| compound | symmetry | system | theory | remark | result |
|---|---|---|---|---|---|
| rocksalt CaO | #225 | -1.5% uniaxial strain along [110] | r2SCAN | - | ΔE vs. the undeformed cell 2.101 meV atom⁻¹; uniaxial normal stress (compression negative) -3.030 GPa |
| Heusler AlPd2Zr | - | +1% biaxial strain in the (001) plane | MACE-MPA-0 (machine-learned potential) | - | ΔE vs. the undeformed cell 0.404 meV atom⁻¹; half-trace of the in-plane stress tensor (compression negative) 0.417 GPa |
| ordered Sc0.5Al0.5N | #156 | -2.25% uniaxial strain along [11-20] | r2SCAN | - | ΔE vs. the undeformed cell 3.994 meV atom⁻¹; uniaxial normal stress (compression negative) -4.647 GPa |
| Ag2HgGeS3Te | Cm | +3% biaxial strain in the (001) plane | r2SCAN0 | - | ΔE vs. the undeformed cell 7.035 meV atom⁻¹; half-trace of the in-plane stress tensor (compression negative) 1.463 GPa |
| C2CrMoTaV | #99 | -1% uniaxial strain along [110] | PET-OMat-S (machine-learned potential) | - | ΔE vs. the undeformed cell 1.864 meV atom⁻¹; uniaxial normal stress (compression negative) -5.267 GPa |
| AgCuHgS4Sn | #82 | +0.75% biaxial strain in the (001) plane | PET-MAD-S 1.6 (machine-learned potential) | - | ΔE vs. the undeformed cell 0.408 meV atom⁻¹; half-trace of the in-plane stress tensor (compression negative) 0.381 GPa |
| AgTlGeF6 | P312 | -4.5% biaxial strain in the (0001) plane | SevenNet-0 (machine-learned potential) | - | ΔE vs. the undeformed cell 13.28 meV atom⁻¹; half-trace of the in-plane stress tensor (compression negative) -2.387 GPa |
| AlAs2Ga2P | #119 | +1.6% biaxial strain in the (001) plane, other dimensions held | BEEF-vdW | - | ΔE vs. the undeformed cell 5.104 meV atom⁻¹; half-trace of the in-plane stress tensor (compression negative) 2.276 GPa |
| ordered Cd0.4Zn0.6S0.4Se0.6 | #44 | -0.75% uniaxial strain along [010] | Stillinger-Weber (force field) | - | ΔE vs. the undeformed cell 0.377 meV atom⁻¹; uniaxial normal stress (compression negative) -0.681 GPa |
| AlB4N5 | #44 | +1% biaxial strain in the (001) plane | PET-OMat-S+D3(BJ) (machine-learned potential) | - | ΔE vs. the undeformed cell 2.557 meV atom⁻¹; half-trace of the in-plane stress tensor (compression negative) 6.181 GPa |
| rocksalt BaTe | #225 | +1.5% biaxial strain in the (110) plane | rev-vdW-DF2 | - | ΔE vs. the undeformed cell 3.472 meV atom⁻¹; half-trace of the in-plane stress tensor (compression negative) 0.827 GPa |
| Ag3RbTe2 | #164 | +0.8% biaxial strain in the (0001) plane | MACE-MPA-0 (machine-learned potential) | doubtful: it relaxed to a cell whose proportions differ from the given one's by over 8% | ΔE vs. the undeformed cell 0.301 meV atom⁻¹; half-trace of the in-plane stress tensor (compression negative) 0.156 GPa |
| ordered GeS0.2Se0.2Te0.6 | #8 | +2% biaxial strain in the (001) plane, other dimensions held | r2SCAN | - | ΔE vs. the undeformed cell 4.649 meV atom⁻¹; half-trace of the in-plane stress tensor (compression negative) 1.363 GPa |
| ordered Cd0.75Zn0.25Se0.75Te0.25 | #6 | -0.8% biaxial strain in the (010) plane | r2SCAN | - | ΔE vs. the undeformed cell 0.858 meV atom⁻¹; half-trace of the in-plane stress tensor (compression negative) -0.596 GPa |
| M'-LuO4Ta | #13 | -1.2% biaxial strain in the (100) plane | r2SCAN | - | ΔE vs. the undeformed cell 2.944 meV atom⁻¹; half-trace of the in-plane stress tensor (compression negative) -3.424 GPa |
| rocksalt BaO | - | +1.5% shear strain between [001] and [110] | PBEsol | - | ΔE vs. the undeformed cell 0.489 meV atom⁻¹; shear stress 0.513 GPa |
| LiNbO6Sc2 | #146 | +1.5% biaxial strain in the (0001) plane | PBEsol | - | ΔE vs. the undeformed cell 4.865 meV atom⁻¹; half-trace of the in-plane stress tensor (compression negative) 4.483 GPa |
| ordered V5In0.5Ga0.5 | #12 | -1% biaxial strain in the (100) plane | PET-OMAD-S (machine-learned potential) | - | ΔE vs. the undeformed cell 2.296 meV atom⁻¹; half-trace of the in-plane stress tensor (compression negative) -2.650 GPa |
| LaNi2P2 | #139 | +2% biaxial strain in the (001) plane, other dimensions held | PET-MAD-S 1.6 (machine-learned potential) | doubtful: it relaxed to a cell whose proportions differ from the given one's by over 8% | ΔE vs. the undeformed cell 10.46 meV atom⁻¹; half-trace of the in-plane stress tensor (compression negative) 5.035 GPa |
| Ga3AlAsSb3 | Pmm2 | -2.4% biaxial strain in the (100) plane | PBEsol | - | ΔE vs. the undeformed cell 11.83 meV atom⁻¹; half-trace of the in-plane stress tensor (compression negative) -2.974 GPa |
| chalcopyrite BeN2Si | - | +1.5% biaxial strain in the (100) plane, other dimensions held | PBEsol | - | ΔE vs. the undeformed cell 5.862 meV atom⁻¹; half-trace of the in-plane stress tensor (compression negative) 7.713 GPa |
| Li7O6Ta | #146 | -2.4% uniaxial strain along [0001] | r2SCAN | - | ΔE vs. the undeformed cell 2.622 meV atom⁻¹; uniaxial normal stress (compression negative) -3.795 GPa |
| Ag2O3 | #43 | -3% biaxial strain in the (100) plane, other dimensions held | r2SCAN | - | ΔE vs. the undeformed cell 17.52 meV atom⁻¹; half-trace of the in-plane stress tensor (compression negative) -8.046 GPa |
| CoGe2IrLu | #119 | -0.75% biaxial strain in the (001) plane | PET-OMat-S (machine-learned potential) | - | ΔE vs. the undeformed cell 1.394 meV atom⁻¹; half-trace of the in-plane stress tensor (compression negative) -1.837 GPa |
| chalcopyrite AgSe2Tl | #122 | -1.5% biaxial strain in the (100) plane | CAM-B3LYP | - | ΔE vs. the undeformed cell 1.927 meV atom⁻¹; half-trace of the in-plane stress tensor (compression negative) -0.694 GPa |
| ordered Cd0.8Hg0.2S0.2Se0.8 | #160 | +1.6% biaxial strain in the (0001) plane | r2SCAN | - | ΔE vs. the undeformed cell 3.849 meV atom⁻¹; half-trace of the in-plane stress tensor (compression negative) 1.353 GPa |
| 1T-HfSe2 | - | -1.6% uniaxial strain along [11-20] | r2SCAN+rVV10 | - | ΔE vs. the undeformed cell 2.585 meV atom⁻¹; uniaxial normal stress (compression negative) -2.019 GPa |
| HfNi5 | #65 | -1.5% biaxial strain in the (100) plane | r2SCAN | - | ΔE vs. the undeformed cell 4.180 meV atom⁻¹; half-trace of the in-plane stress tensor (compression negative) -4.051 GPa |
| delafossite CuInO2 | - | +2.4% shear strain between [11-20] and [1-100] | LDA | - | ΔE vs. the undeformed cell 1.255 meV atom⁻¹; shear stress 1.246 GPa |
| CSi3 | #44 | -3% biaxial strain in the (001) plane | CHGNet 0.3.0 (machine-learned potential) | - | ΔE vs. the undeformed cell 11.31 meV atom⁻¹; half-trace of the in-plane stress tensor (compression negative) -4.792 GPa |
| Al2As2GaP | #156 | +2.4% biaxial strain in the (0001) plane, other dimensions held | GFN1-xTB (tight binding) | - | ΔE vs. the undeformed cell 11.38 meV atom⁻¹; half-trace of the in-plane stress tensor (compression negative) 3.265 GPa |
| As5Ga6InSb2 | #44 | +2% biaxial strain in the (001) plane | PBEsol | - | ΔE vs. the undeformed cell 5.698 meV atom⁻¹; half-trace of the in-plane stress tensor (compression negative) 1.777 GPa |